HSE06 run on 4H-SiC [P63mc], Zn on Si's site, 4H polytype, charge -1, spin 1/2, on the hexagonal site of Si, about Cs symmetry, nucleus: C with 4 Si at 1.88 to 1.89 Å, 2.94 Å from the atom with the most spin finished: carbon-13 contact hyperfine coupling = 9.99 MHz, b(¹³C) (where A∥ = a + 2b) = 4.01 MHz, spin-up minus spin-down electron count in the atom's Voronoi cell = 0.036 electrons, s contribution to the site's PAW-sphere spin magnetisation = 0.002 electrons, spin-up minus spin-down p occupation in the atom's PAW sphere = 0.021 electrons